DFT results

Task: estimate the ωB97M-V/SMD//B3LYP-D4 result for the third transition state in the aqueous cleavage of the B-O bond of B(OH)2-OSi(OH)3 (a cluster model of borosilicate glass) by acid hydrolysis with H3O⁺ (6 further explicit waters, etchant at 1 mol/L, associative path; at this point: B-O breaks and H transfer).
Answer: B-O Wiberg bond order (bond to the leaving group) 0.49, IAO-derived charge of the boron center 0.90 e and leaving O atom charge (IAO) -0.78 e

Q: What does ωB97M-V/SMD//B3LYP-D4 give for the third transition state in the aqueous cleavage of the B-O bond of B(OH)2-OSi(OH)3 (a cluster model of borosilicate glass) by HF2⁻ (6 further explicit waters, etchant at 1 mol/L, associative path; at this point: B-O breaks)?
A: The B-O Wiberg bond order (bond to the leaving group) is 0.32, the IAO-derived charge of the boron center is 0.97 e and the leaving O atom charge (IAO) is -0.83 e.